Simulation summary

compound	system	method	remark	result
amorphous SiO2 surface with an OH density of 4.1 nm⁻²	reaction O-H* + MoO2Cl2 → O-MoO2Cl* + HCl at a full inhibitor layer of pinacolborane (bound by HBpin + H* → BC6H12O2* + H2; 2.8 per nm²), less one molecule per cell,, cell footprint 1.45 nm², gas pressure set to 10 Pa	transition-state theory on optB88-vdW//r²SCAN+rVV10	not checked against measurements; one patch of a glass that a learned potential made; the slab has a lower form; with estimated vibrations	log10(r_net / s⁻¹) per site at 250 °C, competing reactions neglected 0.0; log10(r_net / s⁻¹) per site at 400 °C, competing reactions neglected -0.2; log10(r_net / s⁻¹) per site at 550 °C, competing reactions neglected -0.3
amorphous Si3N4 with surface densities of 4.3 NH2 and 4.3 NH per nm²	reaction N-H* + HfCp(NMe2)3 → N-Hf(C5H5)(NMe2)2* + HNMe2 (HfCp(NMe2)3 = (cyclopentadienyl)tris(dimethylamido)hafnium) at a full inhibitor layer of 2,2,6,6-tetramethyl-3,5-heptanedione (enol) (bound by Hthd + NH2* → C11H19O2* + NH3; 1.7 per nm²), cell footprint 1.16 nm², gas pressure set to 10 Pa	transition-state theory on ωB97M-V//r²SCAN+rVV10	not checked against measurements; from a constrained structure, not a true saddle; its edge-sharing tetrahedra may be unusually reactive; one patch of a glass that a learned potential made; the final products' energy is unknown; the slab has a lower form; with estimated vibrations	log10(r_net / s⁻¹) per site at 150 °C, competing reactions neglected -79.8; log10(r_net / s⁻¹) per site at 250 °C, competing reactions neglected -65.4; log10(r_net / s⁻¹) per site at 350 °C, competing reactions neglected -55.6